r2SCAN predicts that ZnPt3 (I4/mmm) has an elastic modulus c11 of 302 GPa, an elastic modulus c12 of 198 GPa, an elastic modulus c13 of 201 GPa, an elastic modulus c33 of 306 GPa, an elastic modulus c44 of 101 GPa and an elastic modulus c66 of 68.9 GPa.
r2SCAN+rVV10 gives NHS2O4F2 (P21) an elastic modulus c44 of 12.2 GPa, an elastic modulus c55 of 7.7 GPa, an elastic modulus c66 of 8.2 GPa, an elastic modulus c15 of 1.1 GPa, an elastic modulus c25 of -1.7 GPa and an elastic modulus c35 of -1.5 GPa.
r2SCAN+rVV10 predicts that Cd(CH4N2S)2(SCN)2·2H2O (P-1) has an elastic modulus c45 of -0.2 GPa, an elastic modulus c46 of 0.8 GPa and an elastic modulus c56 of -2.3 GPa.
r2SCAN predicts that Sm3Re2O9 (P-1) has an elastic modulus c45 of 3.5 GPa, an elastic modulus c46 of -7.5 GPa and an elastic modulus c56 of 4.7 GPa.
r2SCAN+rVV10 gives C4H5O4NS (P-1) an elastic modulus c45 of 3.0 GPa, an elastic modulus c46 of -1.6 GPa and an elastic modulus c56 of 0.3 GPa.
r2SCAN predicts that Fe2MnB4 (Immm) has an elastic modulus c44 of 200 GPa, an elastic modulus c55 of 170 GPa and an elastic modulus c66 of 182 GPa.
r2SCAN predicts that Sn13Ni4Yb7 (P4/m) has an elastic modulus c16 of 2.7 GPa.
r2SCAN gives CuLi6B4O10 (P1) an elastic modulus c44 of 30.8 GPa, an elastic modulus c55 of 42.7 GPa, an elastic modulus c66 of 56.6 GPa, an elastic modulus c14 of 4.0 GPa, an elastic modulus c15 of -1.9 GPa and an elastic modulus c16 of -64.3 GPa.
r2SCAN+rVV10 gives AgYSrTe3 (P2_1/m) an elastic modulus c11 of 47.7 GPa, an elastic modulus c12 of 24.3 GPa, an elastic modulus c13 of 34.0 GPa, an elastic modulus c22 of 83.6 GPa, an elastic modulus c23 of 27.6 GPa and an elastic modulus c33 of 60.4 GPa.
r2SCAN gives Ga5CuCo6 (Immm) an elastic modulus c11 of 306 GPa, an elastic modulus c12 of 128 GPa, an elastic modulus c13 of 57.5 GPa, an elastic modulus c22 of 206 GPa, an elastic modulus c23 of 126 GPa and an elastic modulus c33 of 297 GPa.
r2SCAN predicts that Zn5Rh2Y4 (P2/m) has an elastic modulus c11 of 124 GPa, an elastic modulus c12 of 48.4 GPa, an elastic modulus c13 of 54.1 GPa, an elastic modulus c22 of 87.4 GPa, an elastic modulus c23 of 64.1 GPa and an elastic modulus c33 of 97.8 GPa.
r2SCAN predicts that SrSnV2O8 (P-3m1) has an elastic modulus c11 of 148 GPa, an elastic modulus c12 of 75.6 GPa, an elastic modulus c13 of 44.0 GPa, an elastic modulus c33 of 109 GPa, an elastic modulus c44 of 21.7 GPa and an elastic modulus c14 of 12.5 GPa.